Formula  System  Theory  Remark  Ga 2p3/2 binding energy (referenced to the vacuum level of the adsorbate-free surface, calibrated to one measured line) [eV]
fluorinated β-Ga2O3(010), with 2.9 terminal F and 8.7 bridging F per nm²  surface Ga atom (bonded to 2 O and 2 F, and to Cl of the adsorbate; 1.2 Å below the adsorbate-free surface's top heavy atom) beside reacted HfCl4 (split into Cl3Hf (on F and Ga) and Cl (on Ga)), coverage 0.73 per nm²  PBEsol ΔSCF on r2SCAN+rVV10 geometries  its lab check passed, but had no case like this; the surface is metastable, as it has a lower form; its calibration, in a metal, may not carry over; other products may be lower  1124.82
a-InGaZnO$_{4}$ with OH coverage of 6.9 nm⁻²  surface Ga atom (bonded to 4 O, and to O of the adsorbate; 2.3 Å below the adsorbate-free surface's top heavy atom) beside the adsorbed product of the step O-GaEt2* + H2O → O-GaEt(OH)* + C2H6 (earlier: GaEt3 binds at O-H and loses Et as C2H6), adsorbed at an areal density of 0.86/nm²  HSE06 ΔSCF on r2SCAN+rVV10 geometries  its lab check passed, but had no case like this; one small patch, and a learned potential made the glass; the surface is metastable, as it has a lower form; its calibration, in a metal, may not carry over; the product may have lower forms  1122.10
bare GaAs(110)  surface Ga atom (bonded to 3 As, and to O of the adsorbate; 0.5 Å below the adsorbate-free surface's top heavy atom) beside intact adsorbed iPrOH, coverage 0.74 per nm²  r2SCAN ΔSCF on r2SCAN+rVV10 geometries  its lab check passed, but had no case like this; its calibration, in a metal, may not carry over  1121.99
hydroxylated wurtzite ZnO(0001), with 5.6 bridging OH per nm²  Ga atom (in CH4GaO; bonded to O and C, and to 2 O of the surface) of the adsorbed product of the step O-GaMe2* + H2O → O-GaMe(OH)* + CH4 (earlier: GaMe3 binds at O-H and loses Me as CH4), coverage 0.92 per nm²  HSE06 ΔSCF on r2SCAN+rVV10 geometries  its lab check passed, but had no case like this; the slab has an unscreened polarization field; the slab's own field lowers the top's lines by roughly 0.2 eV against the substrate's; its calibration, in a metal, may not carry over; the product may have lower forms  1120.32
hydroxylated ($\bar{1}$11) surface of monoclinic HfO$_{2}$ (2.3 terminal OH/nm², 2.3 bridging OH/nm², 2.3 H$_{2}$O/nm²)  Ga atom (in C2H6Ga; bonded to 2 C, and to 2 O of the surface) of the adsorbed product of the step O-H* + GaMe3 → O-GaMe2* + CH4, adsorbed at an areal density of 0.76/nm²  PBEsol ΔSCF on r2SCAN+rVV10 geometries  its lab check passed, but had no case like this; its calibration, in a metal, may not carry over; the product may have lower forms  1121.68